Calculated properties

1. isolated neutral Tc–Os atom pair, lowest electronic state found, relative to the separate atoms: scalar-relativistic Hartree-Fock (remark: not checked against measurements; lacks spin-orbit coupling, which matters here) interaction energy (1.8 Å apart) 6.404 eV, interaction energy (2 Å apart) 3.352 eV
2. an isolated pair of neutral Mn and Ir atoms, lowest electronic state found, relative to the separate atoms: scalar-relativistic LDA (remark: not checked against measurements; lacks spin-orbit coupling, which matters here) interaction energy (1 Å apart) 132.7 eV, interaction energy (1.1 Å apart) 77.29 eV, interaction energy (1.2 Å apart) 43.62 eV, interaction energy (1.3 Å apart) 23.39 eV, interaction energy (1.4 Å apart) 11.42 eV, interaction energy (1.5 Å apart) 4.444 eV
3. isolated neutral Sn–Ba atom pair, lowest electronic state found, relative to the separate atoms: scalar-relativistic CCSD(T) (remark: not checked against measurements) interaction energy (1 Å apart) 319.4 eV, interaction energy (1.1 Å apart) 210.5 eV, interaction energy (1.2 Å apart) 142.8 eV, interaction energy (1.3 Å apart) 98.99 eV, interaction energy (1.4 Å apart) 69.44 eV, interaction energy (1.5 Å apart) 48.87 eV
4. isolated neutral Cd–Sn atom pair, lowest electronic state found, relative to the separate atoms: scalar-relativistic CCSD(T) (remark: not checked against measurements) interaction energy (0.9 Å apart) 427.5 eV, interaction energy (1 Å apart) 278.3 eV, interaction energy (1.1 Å apart) 182.9 eV, interaction energy (1.2 Å apart) 118.0 eV, interaction energy (1.3 Å apart) 75.99 eV, interaction energy (1.4 Å apart) 49.15 eV
5. an isolated pair of neutral Na and I atoms, lowest electronic state found, relative to the separate atoms: scalar-relativistic PBE0 (remark: not checked against measurements) interaction energy (1.1 Å apart) 65.12 eV, interaction energy (1.2 Å apart) 43.58 eV, interaction energy (1.3 Å apart) 29.86 eV, interaction energy (1.4 Å apart) 20.68 eV, interaction energy (1.5 Å apart) 14.21 eV, interaction energy (1.6 Å apart) 9.451 eV
6. isolated neutral Al–Cr atom pair, lowest electronic state found, relative to the separate atoms: scalar-relativistic MP2 (remark: not checked against measurements) interaction energy (0.15 Å apart) 10732.2 eV, interaction energy (0.2 Å apart) 6126.4 eV, interaction energy (0.25 Å apart) 3877.8 eV, interaction energy (0.3 Å apart) 2641.2 eV, interaction energy (0.35 Å apart) 1792.7 eV, interaction energy (0.4 Å apart) 1245.8 eV
7. isolated neutral Fe–Os atom pair, lowest electronic state found, relative to the separate atoms: scalar-relativistic CCSD(T) (remark: not checked against measurements; lacks spin-orbit coupling, which matters here) interaction energy (1 Å apart) 134.2 eV, interaction energy (1.1 Å apart) 79.14 eV, interaction energy (1.2 Å apart) 45.89 eV, interaction energy (1.3 Å apart) 26.15 eV
8. isolated neutral B–Pb atom pair, lowest electronic state found, relative to the separate atoms: scalar-relativistic LDA (remark: not checked against measurements; lacks spin-orbit coupling, which matters here) interaction energy (1.4 Å apart) 7.332 eV, interaction energy (1.5 Å apart) 3.476 eV, interaction energy (1.6 Å apart) 0.926 eV, interaction energy (1.8 Å apart) -1.723 eV, interaction energy (2 Å apart) -3.020 eV
9. free pair of neutral potassium atoms, lowest electronic state found, relative to the separate atoms: scalar-relativistic CCSD(T) (remark: not checked against measurements) interaction energy (1.8 Å apart) 7.592 eV, interaction energy (2 Å apart) 3.918 eV, interaction energy (2.2 Å apart) 2.039 eV, interaction energy (2.4 Å apart) 1.049 eV, interaction energy (2.6 Å apart) 0.485 eV, interaction energy (2.8 Å apart) 0.126 eV
10. isolated neutral Zn–Ir atom pair, lowest electronic state found, relative to the separate atoms: scalar-relativistic CCSD(T) (remark: not checked against measurements) interaction energy (0.9 Å apart) 274.8 eV
11. isolated neutral Li–Mo atom pair, lowest electronic state found, relative to the separate atoms: scalar-relativistic ωB97M-V (remark: not checked against measurements) interaction energy (0.1 Å apart) 8638.3 eV, interaction energy (0.125 Å apart) 5963.3 eV, interaction energy (0.15 Å apart) 4313.8 eV, interaction energy (0.2 Å apart) 2514.9 eV, interaction energy (0.25 Å apart) 1632.4 eV, interaction energy (0.3 Å apart) 1124.4 eV
12. an isolated pair of neutral N and Ag atoms, lowest electronic state found, relative to the separate atoms: scalar-relativistic MP2 (remark: not checked against measurements) interaction energy (1 Å apart) 43.78 eV, interaction energy (1.1 Å apart) 26.61 eV, interaction energy (1.2 Å apart) 15.82 eV, interaction energy (1.3 Å apart) 9.164 eV, interaction energy (1.4 Å apart) 5.281 eV, interaction energy (1.5 Å apart) 2.756 eV